Computed values

Calculations on the aqueous cleavage of the Si-N bond of Si(OH)-NH at a corner of the cage Si4(NH)6, whose other corners bear H (a cluster model of silicon nitride) by HF with H3O⁺ (3 further explicit waters, etchant at 1 mol/L, its parts already together, direct path with no adduct) with PBE0-D3(BJ)/SMD//B3LYP-D4 (remark: this method missed its lab check) yield a Gibbs energy of the reactant complex relative to the separated reactants (25 °C) of -36.6 kJ/mol, a Gibbs energy of the transition state relative to the separated reactants (Si-F forms and Si-N breaks, 25 °C) of -13.7 kJ/mol and a Gibbs energy of the product complex relative to the separated reactants (25 °C) of -152.1 kJ/mol.
With LC-ωPBE-D3(BJ)/SMD//B3LYP-D4, we obtain for HO₂⁻-mediated Si–H bond oxidation of the Si model cluster Si(SiH₃)(OH)₂–H in water (3 further explicit waters, etchant at 1 mol/L, multistep oxidation) (remark: this method missed its lab check) a Gibbs energy of the reactant complex relative to the separated reactants (25 °C) of -14.7 kJ/mol, a Gibbs energy of the first transition state relative to the separated reactants (Si-O forms, 25 °C) of 21.9 kJ/mol, a Gibbs energy of the intermediate relative to the separated reactants (adduct, 25 °C) of 6.1 kJ/mol, a Gibbs energy of the second transition state relative to the separated reactants (H-O forms, Si-H breaks, O-O breaks and H transfer, 25 °C) of 71.2 kJ/mol and a Gibbs energy of the product complex relative to the separated reactants (25 °C) of -458.6 kJ/mol.
With ωB97M-V/C-PCM//B3LYP-D4, we obtain for the wet-etch reaction in which aqueous F⁻ breaks the Si-Si bond of silicon modeled as a SiH₂F-SiH₃ cluster (3 further explicit waters, etchant at 1 mol/L, associative path) (remark: this method missed its lab check) a Gibbs energy of the reactant complex relative to the separated reactants (25 °C) of 30.1 kJ/mol, a Gibbs energy of the first intermediate relative to the separated reactants (adduct, 25 °C) of -6.6 kJ/mol, a Gibbs energy of the second transition state relative to the separated reactants (Si-Si breaks, 25 °C) of 47.4 kJ/mol, a Gibbs energy of the second intermediate relative to the separated reactants (with the bond broken and a new group on the center, 25 °C) of 39.3 kJ/mol, a Gibbs energy of the third intermediate relative to the separated reactants (with the bond broken and a new group on the center, 25 °C) of 34.2 kJ/mol and a Gibbs energy of the fourth transition state relative to the separated reactants (2 H transfers, 25 °C) of 41.1 kJ/mol.
With PBE0-D3(BJ)/SMD//B3LYP-D4, we obtain for Si–O bond cleavage in Si(OSiH₃)₂F-OSiH₃ (a cluster model of SiO₂) by H₂PO₄⁻ in aqueous solution (3 further explicit waters, etchant at 1 mol/L, associative path) (remark: this method missed its lab check) a Gibbs energy of the reactant complex relative to the separated reactants (25 °C) of 34.8 kJ/mol, a Gibbs energy of the intermediate relative to the separated reactants (adduct, 25 °C) of 22.2 kJ/mol, a Gibbs energy of the second transition state relative to the separated reactants (Si-O breaks and H transfer, 25 °C) of 40.9 kJ/mol and a Gibbs energy of the product complex relative to the separated reactants (25 °C) of 19.3 kJ/mol.
Calculations on aqueous-phase Si–H bond breaking induced by OH⁻ in the Si(GeH₃)₂(OH)–H cluster representing SiGe (3 further explicit waters, etchant at 1 mol/L, associative path) with ωB97M-V/SMD//B3LYP-D4 (remark: this method missed its lab check) yield a Gibbs energy of the reactant complex relative to the separated reactants (25 °C) of -14.8 kJ/mol, a Gibbs energy of the first transition state relative to the separated reactants (Si-O forms and 2 H transfers, 25 °C) of 42.3 kJ/mol, a Gibbs energy of the first intermediate relative to the separated reactants (adduct, 25 °C) of 2.8 kJ/mol, a Gibbs energy of the second transition state relative to the separated reactants (Si-H breaks, 25 °C) of 43.1 kJ/mol, a Gibbs energy of the second intermediate relative to the separated reactants (with the bond broken and a new group on the center, 25 °C) of 25.5 kJ/mol and a Gibbs energy of the product complex relative to the separated reactants (25 °C) of -84.5 kJ/mol.
Calculations on the aqueous-phase reaction of H2O with Ge(GeH₃)₂(OH)-GeH₃ (Ge cluster model) that breaks the Ge-Ge bond (3 further explicit waters, in pure water, direct path with no adduct) with ωB97M-V/C-PCM//B3LYP-D4 (remark: this method missed its lab check) yield a Gibbs energy of the reactant complex relative to the separated reactants (25 °C) of 18.3 kJ/mol, a Gibbs energy of the intermediate relative to the separated reactants (with the bond broken and a new group on the center, 25 °C) of 138.6 kJ/mol and a Gibbs energy of the product complex relative to the separated reactants (25 °C) of 22.5 kJ/mol.
Calculations on Ge–Ge bond oxidation in GeH(GeH₃)F-GeH₃ (a germanium cluster model) by H₂O₂ in aqueous solution (3 further explicit waters, etchant at 1 mol/L, multistep oxidation) with PBE0-D3(BJ)/SMD//B3LYP-D4 (remark: this method missed its lab check) yield a Gibbs energy of the reactant complex relative to the separated reactants (25 °C) of 24.6 kJ/mol, a Gibbs energy of the intermediate relative to the separated reactants (adduct, 25 °C) of 69.8 kJ/mol, a Gibbs energy of the second transition state relative to the separated reactants (2 Ge-O bonds form, Ge-Ge breaks and O-O breaks, 25 °C) of 120.4 kJ/mol and a Gibbs energy of the product complex relative to the separated reactants (25 °C) of -336.3 kJ/mol.
Calculations on the oxidation of the germanium model compound GeH₂(GeH₃)–GeH₃ at its Ge–Ge bond with AcOOH in water (3 further explicit waters, etchant at 1 mol/L, one-step oxidation) with LC-ωPBE-D3(BJ)/SMD//B3LYP-D4 (remark: this method missed its lab check) yield a Gibbs energy of the reactant complex relative to the separated reactants (25 °C) of 18.9 kJ/mol, a Gibbs energy of the transition state relative to the separated reactants (2 Ge-O bonds form, Ge-Ge breaks and O-O breaks, 25 °C) of 183.4 kJ/mol and a Gibbs energy of the product complex relative to the separated reactants (25 °C) of -330.7 kJ/mol.
With r2SCAN-D4/SMD//B3LYP-D4, we obtain for the splitting of SiF₃-OGe(OH)₃ (model cluster for the oxide of SiGe) at its Si–O bond with HF₂⁻ as the etchant in aqueous medium (3 further explicit waters, etchant at 1 mol/L, associative path) (remark: this method missed its lab check) a Gibbs energy of the reactant complex relative to the separated reactants (25 °C) of -3.7 kJ/mol, a Gibbs energy of the first intermediate relative to the separated reactants (adduct, 25 °C) of -41.8 kJ/mol, a Gibbs energy of the second transition state relative to the separated reactants (Si-F forms and 4 H transfers, 25 °C) of -15.6 kJ/mol, a Gibbs energy of the second intermediate relative to the separated reactants (adduct, 25 °C) of -56.1 kJ/mol, a Gibbs energy of the third transition state relative to the separated reactants (Si-O breaks, 25 °C) of -35.0 kJ/mol and a Gibbs energy of the product complex relative to the separated reactants (25 °C) of -60.0 kJ/mol.
Calculations on Ga–Sb oxidation by Br₂(aq) in GaSb modeled as the GaCl₂(H₂O)-SbH₂ cluster (3 further explicit waters, etchant at 1 mol/L, multistep oxidation) with ωB97M-V/SMD//B3LYP-D4 (remark: this method missed its lab check; includes the metal's uptake of water; the metal may hold too few waters) yield a Gibbs energy of the reactant complex relative to the separated reactants (25 °C) of 25.3 kJ/mol, a Gibbs energy of the first intermediate relative to the separated reactants (with the bond whole and no new group other than water on the metal after the oxidant has split, 25 °C) of -144.4 kJ/mol, a Gibbs energy of the second intermediate relative to the separated reactants (with the bond whole and no new group other than water on the metal after the oxidant has split, 25 °C) of -178.5 kJ/mol, a Gibbs energy of the third transition state relative to the separated reactants (Ga-Sb breaks, 25 °C) of -175.3 kJ/mol and a Gibbs energy of the product complex relative to the separated reactants (25 °C) of -245.7 kJ/mol.
With ωB97M-V/SMD//B3LYP-D4, we obtain for the aqueous cleavage of the Ga-O bond of Ga(OH)2(H2O)-OZn(OH)(H2O)2 (a cluster model of an oxide of In, Ga, Zn or Sn, such as IGZO or ITO) by water (3 further explicit waters, in pure water, hydrolysis) (remark: this method missed its lab check; includes the metal's uptake of water; the metal may hold too few waters; forms with a further bridge, which can be much lower, were left out) a Gibbs energy of the reactant complex relative to the separated reactants (25 °C) of -3.5 kJ/mol, a Gibbs energy of the transition state relative to the separated reactants (Ga-O breaks, 25 °C) of 42.6 kJ/mol and a Gibbs energy of the product complex relative to the separated reactants (25 °C) of 1.6 kJ/mol.
With ωB97M-V/SMD//B3LYP-D4, we obtain for the aqueous cleavage of the Si-O bond of Si-OH at a corner of the cube Si8O12, whose other corners bear H (a cluster model of SiO2) by HF with H3O⁺ (3 further explicit waters, etchant at 1 mol/L, its parts already together, associative path) (remark: this method missed its lab check) a Gibbs energy of the reactant complex relative to the separated reactants (25 °C) of 26.0 kJ/mol, a Gibbs energy of the first transition state relative to the separated reactants (Si-F forms and 2 H transfers, 25 °C) of 71.4 kJ/mol, a Gibbs energy of the first intermediate relative to the separated reactants (adduct, 25 °C) of 38.5 kJ/mol, a Gibbs energy of the second intermediate relative to the separated reactants (adduct, 25 °C) of 20.4 kJ/mol, a Gibbs energy of the third transition state relative to the separated reactants (Si-O breaks, 25 °C) of 54.1 kJ/mol and a Gibbs energy of the product complex relative to the separated reactants (25 °C) of 9.5 kJ/mol.